Simulation summary

With PBE, we obtain for hexagonal YRu3SnSi in #187 (remark: without LO-TO splitting) a highest Γ-point phonon frequency of 376 cm⁻¹.